## O vacancy near the interface of monoclinic ZrO₂(001) on amorphous SiO₂, d = 3.5 Å from interface 2 into a-SiO₂, local coordination 2 × Si
TASK results
remark: one site in one model; a nearby site is lower; a lower state of another sort isn't counted; includes a wider rearrangement of the stack; the same calculation in HSE06 missed its lab check
transition level above valence band of monoclinic ZrO2 (+2/0): 1.62 eV